Calculated properties

Task: estimate the r2SCAN+rVV10 result for a freestanding (111)-oriented monoclinic HfO2 (P21/c) thin film with a thickness of 5 cation layers (with 2 × (O replaced by NH) on each face per 49 Å² cell) (remark: not checked against measurements).
Answer: relative change in interlayer spacing from the bulk value for cation layers 1 and 2 (layer 1 at the surface, mean of the two faces) -1.5 % and relative change in interlayer spacing from the bulk value for cation layers 2 and 3 (layer 1 at the surface, mean of the two faces) 0.1 %

Q: What does r2SCAN+rVV10 give for a free-standing (010) film of 6 cation layers cut from monoclinic (P21/c) ZrO2 (with 1 × (O replaced by 2 F) on each face per 27 Å² cell) (remark: not checked against measurements)?
A: The relative change in interlayer spacing from the bulk value for cation layers 1 and 2 (layer 1 at the surface, mean of the two faces) is 0.0 %, the relative change in interlayer spacing from the bulk value for cation layers 2 and 3 (layer 1 at the surface, mean of the two faces) is 0.4 % and the relative change in interlayer spacing from the bulk value for cation layers 3 and 4 (layer 1 at the surface, mean of the two faces) is -0.1 %.

Q: What does r2SCAN+rVV10 give for a free-standing Hf0.5Zr0.5O2 slab (parent phase: polar orthorhombic Pca21, orientation: (111), cation layers: 5) (polar axis c, Hf and Zr in alternate planes, in-plane lattice relaxed, with areas as cut, with 1 × (OH⁻ added on the positive face and H⁺ added on the negative face) per 45 Å² cell) (remark: not checked against measurements)?
A: The deviation of the cation interplanar spacing d_1,2 from its bulk value (planes indexed from the surface with positive polarization charge) is 1.6 %, the deviation of the cation interplanar spacing d_2,3 from its bulk value (planes indexed from the surface with positive polarization charge) is 1.0 %, the deviation of the cation interplanar spacing d_3,4 from its bulk value (planes indexed from the surface with positive polarization charge) is 1.4 % and the deviation of the cation interplanar spacing d_4,5 from its bulk value (planes indexed from the surface with positive polarization charge) is 1.0 %.